With r²SCAN, we obtain for nickel substituting for cobalt at the Σ5 (310)[001] symmetric tilt grain boundary in fluorite CoSi2 (most stable site, one solute atom per 0.89 nm²) a shortest Ni-Si distance from the solute of 2.33 Å, a shortest Ni-Co distance from the solute of 2.51 Å, a Bader charge of the Ni solute of -0.19 e and a Voronoi volume of the Ni solute of 12.8 Å³.